Computed values

Within r2SCAN+rVV10, tetragonal ClF2IPb2 [P4/nmm] is found to have a bulk elastic modulus of 35 GPa.

Within r²SCAN, tetragonal Ag2O8Sr5 [I4/mmm] is found to have a bulk elastic modulus of 99 GPa.